[PBEsol] Sn3Ge2Si (I-4m2): elastic constant C44 = 40.73 GPa, isotropic Poisson ratio (VRH) = 0.253, Vickers hardness HV from an empirical formula = 4.922 GPa, polycrystalline longitudinal sound velocity = 4.343 km/s, polycrystalline shear wave velocity = 2.497 km/s, θD from elastic constants = 271.8 K
[PBEsol] Cs2MnCl4Br2 (I4/mmm): elastic constant C44 = 7.23 GPa, maximum site-projected spin moment = 2.822 μB, isotropic Poisson ratio (VRH) = 0.264, polycrystalline longitudinal sound velocity = 2.288 km/s, polycrystalline shear wave velocity = 1.296 km/s, θD from elastic constants = 138.1 K
[PET-OMat-S (machine-learned potential)] Ti3Cu2 (I4/mmm): elastic constant C44 = 85.59 GPa, isotropic Poisson ratio (VRH) = 0.317, polycrystalline longitudinal sound velocity = 5.554 km/s, polycrystalline shear wave velocity = 2.874 km/s, θD from elastic constants = 389.0 K; vs measured: Cu0.4Ti0.6 (alloy, amorphous): Debye temperature 306 K (calorimetric, melt-spun ribbon, from low-temperature T^3 term, pulse calorimetry)
[PET-OMat-S+D3(BJ) (machine-learned potential)] B5PAs3Sb (R3m): elastic constant C44 = 104.8 GPa, isotropic Poisson ratio (VRH) = 0.161, Vickers hardness HV from an empirical formula = 17.26 GPa, polycrystalline longitudinal sound velocity = 7.429 km/s, polycrystalline shear wave velocity = 4.723 km/s, θD from elastic constants = 641.7 K
[PBEsol] MgNiCuZn (F-43m): elastic constant C44 = 86.48 GPa, isotropic Poisson ratio (VRH) = 0.359
[PET-OMAD-S (machine-learned potential)] AgCuHgPbSe4 (I-4): elastic constant C44 = 21.41 GPa, isotropic Poisson ratio (VRH) = 0.380, polycrystalline longitudinal sound velocity = 3.160 km/s, polycrystalline shear wave velocity = 1.391 km/s, θD from elastic constants = 157.0 K
[MACE-MPA-0 (machine-learned potential)] YPdAs (P6_3mc): elastic constant C44 = 44.35 GPa, isotropic Poisson ratio (VRH) = 0.330, polycrystalline longitudinal sound velocity = 4.603 km/s, polycrystalline shear wave velocity = 2.320 km/s, θD from elastic constants = 284.7 K
[MACE-MPA-0 (machine-learned potential)] InSbSe2 (P4/mmm): elastic constant C44 = 5.59 GPa, isotropic Poisson ratio (VRH) = 0.353, polycrystalline longitudinal sound velocity = 3.080 km/s, polycrystalline shear wave velocity = 1.467 km/s, θD from elastic constants = 165.1 K
[Stillinger-Weber (force field)] CdHgZn6S8 (P3m1): elastic constant C44 = 24.23 GPa, isotropic Poisson ratio (VRH) = 0.344, polycrystalline longitudinal sound velocity = 5.038 km/s, polycrystalline shear wave velocity = 2.459 km/s, θD from elastic constants = 298.1 K
[MACE-MPA-0 (machine-learned potential)] La3As2Bi (P-3m1): elastic constant C44 = 46.17 GPa, isotropic Poisson ratio (VRH) = 0.241, polycrystalline longitudinal sound velocity = 3.864 km/s, polycrystalline shear wave velocity = 2.258 km/s, θD from elastic constants = 234.9 K
[PET-OMAD-S (machine-learned potential)] Sc2SbSe (P4/mmm): elastic constant C44 = 29.46 GPa, isotropic Poisson ratio (VRH) = 0.264, polycrystalline longitudinal sound velocity = 5.023 km/s, polycrystalline shear wave velocity = 2.844 km/s, θD from elastic constants = 335.0 K
[optB88-vdW] Pb3SnSeTe3 (P4/mmm): elastic constant C44 = 14.96 GPa, isotropic Poisson ratio (VRH) = 0.239, polycrystalline longitudinal sound velocity = 3.192 km/s, polycrystalline shear wave velocity = 1.868 km/s, θD from elastic constants = 189.1 K
[PET-MAD-S 1.6 (machine-learned potential)] KCdYF6 (P312): elastic constant C44 = 13.39 GPa, isotropic Poisson ratio (VRH) = 0.326, polycrystalline longitudinal sound velocity = 3.438 km/s, polycrystalline shear wave velocity = 1.748 km/s, θD from elastic constants = 221.2 K
[PET-OMat-S (machine-learned potential)] Ti2NbZn (I4/mmm): elastic constant C44 = 57.26 GPa, isotropic Poisson ratio (VRH) = 0.309, polycrystalline longitudinal sound velocity = 5.563 km/s, polycrystalline shear wave velocity = 2.926 km/s, θD from elastic constants = 381.9 K
[PBEsol] HfPdGe (F-43m): elastic constant C44 = 80.04 GPa, isotropic Poisson ratio (VRH) = 0.325, polycrystalline longitudinal sound velocity = 4.652 km/s, polycrystalline shear wave velocity = 2.371 km/s, θD from elastic constants = 298.9 K
[PET-OMAD-S (machine-learned potential)] CaWSe4 (I4_1/a): elastic constant C44 = 11.45 GPa, ω_max(Γ) of the simulation cell = 308.1 cm-1, isotropic Poisson ratio (VRH) = 0.359, polycrystalline longitudinal sound velocity = 3.034 km/s, polycrystalline shear wave velocity = 1.425 km/s, θD from elastic constants = 159.9 K